Calculated properties

Crystal & System & Theory & Remark & Thermochemical threshold energy at 0 K [eV] \\
\hline
gas-phase dissociative ionization e⁻ + Nb(NMe2)2 → Nb(NMe2) + NMe2⁺ (rearranged) + 2 e⁻ & - & B2GP-PLYP-D3(BJ)//ωB97X-D3(BJ) & not checked against measurements & 9.43 \\
Pt(OH)(CF3COCHCOCF3) + e⁻ → Pt(OH) + [CF3COCHCOCF3]⁺ (rearranged) + 2 e⁻, gas phase & hfac: hexafluoroacetylacetonato & r2SCAN-D4//ωB97X-D3(BJ) & not checked against measurements & 13.78 \\
dissociative electron attachment to gas-phase AsCl$_2$(NiPr$_2$) forming NiPr$_2$⁻ and AsCl$_2$ & - & PBE0-D3(BJ)//ωB97X-D3(BJ) & not checked against measurements & 1.81 \\
gas-phase ion-pair formation e⁻ + SiMe2(NMe2) → SiMe2⁻ + NMe2⁺ (rearranged) + e⁻ & - & CCSD(T)//ωB97X-D3(BJ) & not checked against measurements & 8.20 \\
Mn(OH)(Me-amd) + e⁻ → Mn(OH) + Me-amd⁻ (gas-phase DEA) & Me-amd: N,N'-dimethylacetamidinato & B2GP-PLYP-D3(BJ)//ωB97X-D3(BJ) & not checked against measurements & 2.20 \\
gas-phase dissociative ionization e⁻ + InCp3 → InCp2⁺ (rearranged) + Cp + 2 e⁻ & - & ωB97M-V//ωB97X-D3(BJ) & not checked against measurements & 8.24 \\
gas-phase dissociative electron attachment e⁻ + PMe2(OiPr) → PMe2 + OiPr⁻ & - & r2SCAN-D4//ωB97X-D3(BJ) & not checked against measurements & 1.70 \\
polar dissociation of an isolated FeCl(CO)$_3$ molecule to FeCl(CO)$_2$⁻ and CO⁺ by electron impact & - & CCSD(T)//ωB97X-D3(BJ) & not checked against measurements; some of this molecule's thresholds have a large triples correction; a ground state's spin is unsure & 12.75 \\
Fe(CO)$_3$⁺ + PF$_3$ + 2e⁻ channel in electron ionization of gas-phase Fe(CO)$_3$(PF$_3$) & - & ωB97M-V//ωB97X-D3(BJ) & not checked against measurements; far from the other functionals; a ground state's spin is unsure & 7.91 \\
gas-phase dissociative electron attachment e⁻ + RuH(iPr-amd)(CO)2 → RuH(CO)2 + iPr-amd⁻ & iPr-amd: N,N'-diisopropylacetamidinato & PBE0-D3(BJ)//ωB97X-D3(BJ) & not checked against measurements & 2.40 \\
gas-phase dissociative electron attachment e⁻ + Y(OH)(OiPr)2 → Y(OiPr)2 + OH⁻ & - & ωB97M-V//ωB97X-D3(BJ) & not checked against measurements & 3.62 \\
gas-phase dissociative ionization e⁻ + MgH(NMe2) → MgH + NMe2⁺ (rearranged) + 2 e⁻ & - & r2SCAN-D4//ωB97X-D3(BJ) & not checked against measurements & 8.61 \\
gas-phase ion-pair formation e⁻ + Ti(NMe2)3(SMe) → Ti(NMe2)3⁺ + SMe⁻ + e⁻ & - & ωB97M-V//ωB97X-D3(BJ) & not checked against measurements & 7.19 \\
the gas-phase dissociative ionization e⁻ + SiMe2(NHtBu) → SiMe(NHtBu)⁺ + CH3 + 2 e⁻ & - & CCSD(T)//ωB97X-D3(BJ) & not checked against measurements & 9.52 \\
Mn(SiH$_3$)(CO)$_4$⁻ formation through loss of neutral CO in DEA to gaseous Mn(SiH$_3$)(CO)$_5$ & - & ωB97M-V//ωB97X-D3(BJ) & not checked against measurements & -0.59 \\
gas-phase dissociative electron attachment e⁻ + NbF5(NMe3) → NbF5⁻ + NMe3 & - & ωB97M-V//ωB97X-D3(BJ) & not checked against measurements & -0.63 \\
gas-phase dissociative electron attachment e⁻ + Nb(O)HEt2 → Nb(O)Et2 + H⁻ & - & PBE0-D3(BJ)//ωB97X-D3(BJ) & not checked against measurements & 2.33 \\
gas-phase dissociative electron attachment e⁻ + MnCp(CO)(OH2) → MnCp(OH2)⁻ (as loosely held pieces) + CO & - & B2GP-PLYP-D3(BJ)//ωB97X-D3(BJ) & not checked against measurements; a ground state's spin is unsure; spin-contaminated & -0.45 \\
gas-phase dissociative ionization e⁻ + Mo(C2Me2)(CO)5 → Mo(C2Me2)(CO)4 + CO⁺ + 2 e⁻ & C2Me2: 2-butyne & B2GP-PLYP-D3(BJ)//ωB97X-D3(BJ) & not checked against measurements & 15.07 \\
gas-phase dissociative ionization e⁻ + Pt(CO)3(CNMe) → Pt(CO)2(CNMe) + CO⁺ + 2 e⁻ & CNMe: methyl isocyanide & ωB97M-V//ωB97X-D3(BJ) & not checked against measurements & 14.78 \\
the gas-phase dissociative ionization e⁻ + SbH(NEtMe)2 → Sb(NEtMe)2 + H⁺ + 2 e⁻ & - & ωB97M-V//ωB97X-D3(BJ) & not checked against measurements & 16.16 \\
gas-phase ion-pair formation e⁻ + NMe3 → NMe2⁺ (rearranged) + CH3⁻ + e⁻ & parent molecule: trimethylamine & ωB97M-V//ωB97X-D3(BJ) & not checked against measurements & 8.99 \\
gas-phase dissociative electron attachment e⁻ + CuCp(NH3) → Cu(NH3)⁻ (as loosely held pieces) + Cp & - & ωB97M-V//ωB97X-D3(BJ) & not checked against measurements & 2.46 \\
gas-phase ion-pair formation e⁻ + As(NMe2)2 → As(NMe2)⁻ + NMe2⁺ (rearranged) + e⁻ & - & PBE0-D3(BJ)//ωB97X-D3(BJ) & not checked against measurements & 7.36 \\